Computed values

orthorhombic CoNiGeSi in Pmc2₁, No. 26, -0.75% (100) biaxial strain
functional: GGA-PBE
density of states within about 0.2 eV of the Fermi energy: 0.335 states/eV per atom
strain energy per atom: 0.475 meV atom⁻¹
half-trace of the in-plane stress tensor (compression negative): -0.724 GPa

fcc palladium
functional: GGA-PBE
density of states within about 0.2 eV of the Fermi energy: 2.252 states/eV per atom
Fermi velocity averaged over the Fermi surface: 2.745 10⁵ m/s

trigonal Nb₂CoCuSn₂ in P3m1, No. 156, uniaxial [1-100] strain of +4.5%, laterally clamped
functional: GGA-PBEsol
density of states within about 0.2 eV of the Fermi energy: 0.849 states/eV per atom
strain energy per atom: 22.42 meV atom⁻¹
uniaxial stress (tension positive): 9.172 GPa

trigonal Ni₂In₃ in P-3m1, No. 164, +1% (0001) biaxial strain
functional: r2SCAN+rVV10
density of states within about 0.2 eV of the Fermi energy: 0.346 states/eV per atom

Co3Cu in P-3m1, -1.5% biaxial strain in the (11-20) plane
functional: GGA-PBEsol
density of states within about 0.2 eV of the Fermi energy: 0.766 states/eV per atom
spin polarisation near the Fermi level: -55.82 %
largest single-site spin moment (m_max): 1.553 μ_B
strain energy per atom: 6.146 meV atom⁻¹
half-trace of the in-plane stress tensor (compression negative): -6.017 GPa

orthorhombic Ru₅CoSi₂Ge in Amm2, No. 38
functional: GGA-PBEsol
density of states within about 0.2 eV of the Fermi energy: 0.877 states/eV per atom
spin polarisation near the Fermi level: 12.75 %
largest single-site spin moment (m_max): 0.759 μ_B

rock-salt SnP in Fm-3m, +4.5% uniaxial strain along [001], other dimensions held
functional: PBE+D3(BJ)
density of states within about 0.2 eV of the Fermi energy: 0.346 states/eV per atom
Fermi velocity averaged over the Fermi surface: 12.76 10⁵ m/s
strain energy per atom: 20.67 meV atom⁻¹
uniaxial stress (tension positive): 6.285 GPa

trigonal TiCrMo₂N₄ in P3m1, No. 156, at 2.5 GPa
functional: WC
density of states within about 0.2 eV of the Fermi energy: 0.463 states/eV per atom

rhombohedral Rh₃Ge₂Se₂ in R-3m, No. 166, lattice parameters set to Rh₃Pb₂Se₂ values
functional: r²SCAN
density of states within about 0.2 eV of the Fermi energy: 0.380 states/eV per atom

monoclinic ordered W₀.₆₂₅Mo₀.₃₇₅ in P2, No. 3, shear strain of +2.25% between the [001] and [010] directions
functional: r²SCAN
density of states within about 0.2 eV of the Fermi energy: 0.450 states/eV per atom
strain energy per atom: 3.564 meV atom⁻¹
shear stress component: 3.215 GPa

cubic TiNbCl₆ in Fm-3m, No. 225, lattice parameters set to ZrNbCl₆ values
functional: GGA-PBEsol
density of states within about 0.2 eV of the Fermi energy: 0.707 states/eV per atom

cubic PdSe (palladium(II) selenide) in F-43m, No. 216
functional: optB86b-vdW
density of states within about 0.2 eV of the Fermi energy: 0.876 states/eV per atom
Fermi velocity averaged over the Fermi surface: 6.400 10⁵ m/s